DFT results

Task: estimate the r2SCAN+rVV10 with HSE06 band edges result for the S vacancy in triclinic C₈H₁₄ClGaN₆S₂ (P1̄, No. 2) (2i site at (0.12, 0.62, 0.97), in equilibrium with the host's decomposition products).
Answer: charge-state 0 formation energy (E_F at the VB maximum) 1.90 eV

Q: What does DFT-HSE06 give for a defect pair of an Al atom occupying a Si lattice site and a P atom occupying a Si lattice site in sinoite (Si₂N₂O) (remark: shallow levels aren't counted)?
A: The highest thermodynamically stable charge state is 1 e and the lowest charge at which the defect is stable is -2 e.

Task: estimate the r2SCAN+rVV10 result for monoclinic Ag₂PbIrBr₈ (P2/m, No. 10).
Answer: J_s 0.013 T and spin polarisation P(E_F) -12 %

Task: estimate the DFT-HSE06 result for Al on Si's site next to Mg on Si's site in α-quartz SiO2 (P3221).
Answer: binding energy (Fermi level in the middle of the gap, energy released on pairing) -1.16 eV